Calculated properties

## C-for-O substitution with H introduced near the bixbyite In2O3(001)/amorphous Al2O3 heterointerface, 6.2 Å into the bixbyite In2O3 from interface 1
r2SCAN meta-GGA results
remark: one site in one model; the passivant doesn't stay bonded at the defect; includes a wider rearrangement of the stack; an unsure charge correction; its depth differs with its charge; the same calculation in HSE06 missed its lab check
+7/+5 transition level above the VBM of bixbyite In2O3: 1.15 eV
+5/+3 transition level above the VBM of bixbyite In2O3: 1.32 eV

## amorphous In-Ga-Zn oxide (In:Ga:Zn = 1:1:2), Zn atom (bonded to 4 O; 3.35 Å from the defect) at interstitial H (charge -1; as a hydroxyl; nearest metals Zn at 2.5 Å, Ga at 2.5 Å, Zn at 2.6 Å, Ga at 2.7 Å and Zn at 2.8 Å)
r2SCAN meta-GGA results
remark: not checked against measurements; a learned potential made the glass; metals trap two of the electrons, and in HSE06 such forms are almost never as stable as charge +1; includes a lasting rearrangement of the glass; without the cell's charged background, about 0.2 eV higher per unit of positive charge; with the core hole its sign may differ
Zn 1s binding energy shift in the initial-state approximation, relative to the Zn mean in the pristine film: -0.02 eV
change in the atom's initial-state Zn 1s binding energy on introducing the defect: -0.02 eV

## bare (0001) surface of α-Al2O3, surface O atom (bonded to 3 Al, and to Al of the adsorbate; 0.1 Å below the adsorbate-free surface's top heavy atom; one of 3 alike) beside intact adsorbed Al(NMe2)3, coverage 0.73 per nm²
r2SCAN ΔSCF on r2SCAN+rVV10 geometries results
remark: its lab check passed, but had no case like this; partly dissociated, with a bond stretched by over 18%
BE(O 1s) relative to E_vac of the surface prior to adsorption (single-line experimental calibration): 536.08 eV
O 1s core-level shift with respect to the substrate line: 0.74 eV
initial-state term of ΔEB(O 1s) relative to the substrate line: 0.53 eV
final-state term of ΔEB(O 1s) relative to the substrate peak: 0.21 eV

## wurtzite AlN in P63mc, Sc on Al's site next to interstitial H, charge 0, spin 1/2, about Cs symmetry
HSE06 hybrid DFT results
remark: this charge is never the stable one
N↑ − N↓ summed over all Al atoms: 0.06 electrons
N↑ − N↓ summed over all H atoms: 0.53 electrons
N↑ − N↓ summed over all N atoms: 0.39 electrons
N↑ − N↓ summed over all Sc atoms: 0.02 electrons

## 4H-silicon carbide in P63mc, #186, substitutional rhodium impurity at the silicon site (RhSi), 4H polytype, charge -2, spin 3/2, on the hexagonal site of Si, about C3v symmetry, nucleus: Si with 4 C at 1.82 to 1.90 Å, 3.07 Å from the atom with the most spin, mean of 6 alike
r2SCAN on HSE06 geometries results
local spin population from Voronoi analysis: 0.036 electrons

## the gas-phase dissociative electron attachment e⁻ + Co(OAc)3 → Co(OAc)2⁻ (rearranged) + OAc
r2SCAN-D4//ωB97X-D3(BJ) results
remark: not checked against measurements
thermodynamic threshold energy at 0 K: 1.53 eV

## single iridium atom substituted into the titanium lattice 2.2 Å beneath the (0001) face
BEEF-vdW on rescaled rev-vdW-DF2 geometries results
remark: the same calculation in rev-vdW-DF2 missed its lab check on pure metals; magnetic, but relaxed without spin
reaction energy ΔE for host + Ir(s) → Ir-substituted host + Ti(s): -1.28 eV
energy of segregation from the corresponding site 4.5 Å deep to this site (negative if favorable): 0.07 eV

## initially bare hexagonal La2O3(0001), after adsorbing 11.6 HCl per nm², removal of one surface atom as H2O(g), 1.20 nm² cell
HSE06//r2SCAN+rVV10 results
remark: not checked against measurements; a rebuilt layer, which a real surface needn't reach; an upper bound
E_rem, lowest value among the sites found, any ligands sourced from the surface: 1.07 eV

## an adatom of F on free-standing monolayer MoS2 (2H) under 2% biaxial tension
dielectric-dependent range-separated hybrid r2SCAN results
remark: such values missed their lab check
(+/0) donor level above the valence band: 0.98 eV
(+/0) donor level below the conduction band: 1.25 eV
vacuum-referenced (+1/0) charge transition level: -5.52 eV
(0/−) acceptor level above the valence band: 1.54 eV
(0/−) acceptor level below the conduction band: 0.69 eV
vacuum-referenced (0/-1) charge transition level: -4.96 eV

## Sn-substituted perovskite SrHfO3 (4 Sn on Hf sites per 8 formula units), one quasi-random cell, stress-free, space group P-1, pseudocubic axes a ≤ b ≤ c, single domain at 0 K and fixed strain
DFT (PBEsol) results
remark: not checked against measurements
effective k value along a over ±1 MV/cm: 22.5
change in a-axis polarization from 0 to 1 MV/cm: 1.90 μC/cm²
stored energy density at 1 MV/cm along a: 0.94 J/cm³

## rearranged form of bare β-Si3N4(0001), one impact of a neutral 25 eV Cl atom, incident along the normal, aimed at a point 0.1 Å from the highest Si atom, on a line that passes 0.10 Å from Si 0.6 Å below the top and 1.66 Å from N at the top, slab at 0 K
r2SCAN meta-GGA results
remark: not checked against measurements; one trajectory, not a mean
energy of the relaxed slab containing the Cl, plus the ejecta at rest, minus that of the untouched slab and the free projectile: -1.12 eV

## MgO(100), initially bare, with O swapped for 2 Cl at 2.8 nm⁻², recoil ejection of Mg from the surface, kick along the outward normal to the Mg atom, which has 1 Mg-O and 3 Mg-Cl bonds to the surface and lies 0.40 Å below the highest atom, 1.41 nm² cell at 0 K
r2SCAN molecular dynamics results
remark: not checked against measurements; from the kinematics of one elastic head-on hit from behind, so not a sputtering threshold
minimum He ion energy needed to transfer the threshold recoil energy: 21.8 eV
minimum Ne ion energy needed to transfer the threshold recoil energy: 10.7 eV
minimum Ar ion energy needed to transfer the threshold recoil energy: 11.3 eV
minimum Kr ion energy needed to transfer the threshold recoil energy: 15.2 eV
minimum Xe ion energy needed to transfer the threshold recoil energy: 20.1 eV
critical electron-beam energy for recoil ejection: 106 keV